Calculated properties

ordered GaAs0.75P0.25 (P-43m) by AMSET without the carriers' screening of phonons (r2SCAN's bands fitted to HSE06's, with spin-orbit coupling) -> AMSET thermopower at n = 10¹⁹ cm⁻³ and T = 900 K -314 μV/K, 1/τ_POP (electrons, pure crystal, 900 K) 28.7 per ps
KGeSb (R3m), temperature: 300, bands: hse06, carriers: electrons, doping: 19 by strained cells' levels (r2SCAN, without spin-orbit coupling) -> electron deformation potential 2.0 eV
marcasite-type RuTe2 (Pnnm), temperature: 600, bands: hse06, doping: 21 by Boltzmann transport with scattering in proportion to the density of states (r2SCAN's bands fitted to HSE06's, with spin-orbit coupling) -> thermoelectric power for 10²¹ electrons/cm³ at 600 K assuming a relaxation time inversely proportional to the density of states -70 μV/K, Seebeck coefficient at 600 K and a hole concentration of 10²¹ cm⁻³ with a scattering rate proportional to the density of states -13 μV/K
Zr4MgLiN6 (Pmmm) by DFT (r2SCAN) -> heat of formation -1.7 eV/atom
CuRbO (I4/mmm), temperature: 300 by hybrid DFT (HSE06) -> phonon thermal conductivity along c at 300 K from Boltzmann transport calculations with the HSE06 hybrid functional 1.51 W/(m·K)
ZrYN2 (R-3m), spin-orbit: if heavy by linear response in r2SCAN -> EPC constant λ (r2SCAN, SOC-corrected where applicable) 0.46
Au2S (Pn-3m), (211) facet by DFT (r2SCAN) -> surface energy γ 0.6 J m⁻²
Zn2GeS4 (I-42m), temperature: 300 by DFT (r2SCAN) -> c-axis lattice thermal conductivity at 300 K from the Boltzmann transport equation with r2SCAN 16.68 W/(m·K)
TlBi2 (P6/mmm) by r2SCAN+rVV10 -> heat of formation 0.0 eV/atom
GeB4O8 (C2) by hybrid DFT (HSE06) -> theoretical E_gap 7.5 eV
Nb4TiPb3Ba3O18 (R3m) by hybrid DFT (HSE06) -> theoretical minimum direct band gap 3.77 eV, theoretical electronic band gap Eg with SOC included 3.70 eV, theoretical density 7.31 g/cm^3, E_compound − E_competing phases 26 meV/atom
Al11Cu5Li16 (I-43m) by DFT (r2SCAN) -> E_compound − E_competing phases 10 meV/atom, E_coh per atom 2.84 eV/atom, electronic DOS g(EF) 0.25 per eV per atom
Co2ZnO4 (P2/m) by DFT (r2SCAN) -> heat of formation -1.3 eV/atom
Sn2CsAs3 (P-4m2) by hybrid DFT (HSE06) -> heat of formation -0.1 eV/atom
VO5S (P4), temperature: 300 by Boltzmann equation in r2SCAN+U+rVV10 (remark: without scattering by spins) -> κl,avg (300 K, phonon BTE, r2SCAN+U) 10.56 W/(m·K), lattice thermal conductivity along the least conductive direction at 300 K (r2SCAN+U) 6.05 W/(m·K), r2SCAN+U anisotropy ratio (max/min) of the lattice thermal conductivity at 300 K 2.1
Ge3SiS8 (Cc) by HSE06 with spin-orbit coupling where it matters, at 300 K -> HSE06 hole DOS mass 1.82 m0
Pt3Na2Sb2O12 (P-1), (0001) facet by r2SCAN+rVV10 -> ionization potential (IP) 6.5 eV
Hf3NbB2BiS (P3m1) by DFT (r2SCAN) -> heat of formation -0.9 eV/atom
KPt2S3 (R-3m) by optB86b-vdW -> theoretical E_gap 1.1 eV
SnZnNa2O4 (Pc) by r2SCAN+rVV10 -> volume 14 Å³/atom
WCrFeO6 (P312) by r2SCANh -> heat of formation -2.2 eV/atom
Al2CdSiP4 (I-42m) by DFT (r2SCAN) -> volume 21 Å³/atom
ScAlCO (P3m1) by HSE06 with spin-orbit coupling where it matters, at 300 K -> n-type DOS effective mass md* at the HSE06 level 2.11 m0
Sc4SbSeBr4 (P2/c) by DFT (r2SCAN) -> smallest eigenvalue of the plasma frequency tensor 0.31 eV, middle principal plasma frequency normalised by the highest 1, α_sol (flat surface) 63 %, luminous transmittance in daylight (200 nm film) 8 %, Q_LSP (−ε′/ε″) at 555 nm 0.00, reflectance at 555 nm 10 %